Calculated properties

Formula & Case & Theory & Remark & Binding energy (positive if bound) relative to a free Cl atom (Fermi level at the CBM of amorphous InGaZnO4) [eV] \\
\hline
an O vacancy with added Cl near the interface of amorphous SiO2 on amorphous InGaZnO4 (model 2) & 1.7 Å into the amorphous SiO2 from interface 1 & DFT-r2SCAN & one site in one model; a nearby site is lower; a lower state of another sort isn't counted; not checked against measurements & 4.34 \\